First-principles data

Cs2Te2 (Pbam); r²SCAN; volumetric mass density 4.71 g/cm^3; energy relative to competing phases -32 meV atom⁻¹; cohesive energy 2.56 eV atom⁻¹